DFT results

DFT (r2SCAN) predicts that Sc3PtIn2 [P-3m1] has an E_form of -0.7 eV per atom.